Crystal & Case & Theory & Result \\
\hline
(110)-oriented Si slab with one Si-H bond per top atom, to which 4.8 HCl per nm² is then added & recoil ejection of H from the surface, one trajectory with 4.299 eV imparted along the outward normal to H lying 0.81 Å below the uppermost atom and held to the surface by 1 H-Si bond, 1.25 nm² surface cell at 0 K & r2SCAN molecular dynamics & kinetic energy of the H along the normal (at 1.92 fs) 3.71 eV; kinetic energy of the H along the normal (at 4.11 fs) 2.31 eV; kinetic energy of the H along the normal (at 6.99 fs) 0.98 eV; kinetic energy of the H along the normal (at 11.06 fs) 0.44 eV; kinetic energy of the H along the normal (at 18.39 fs) 0.23 eV; kinetic energy of the H along the normal (at 25.87 fs) 0.19 eV \\
Si0.5Ge0.5(100)-(2×1), with one H on each dimer atom, then modified (added HCl: 1.6 per nm²) & recoil ejection of H from the surface, kick along the outward normal to the H atom, which has 1 H-Ge bond to the surface and lies 0.49 Å below the highest atom, 1.22 nm² cell at 0 K, one trajectory after a recoil of 3.315 eV & r2SCAN molecular dynamics & kinetic energy of the H along the normal (at 2.26 fs) 2.28 eV; kinetic energy of the H along the normal (at 5.29 fs) 0.98 eV; kinetic energy of the H along the normal (at 9.86 fs) 0.44 eV; kinetic energy of the H along the normal (at 16.39 fs) 0.22 eV \\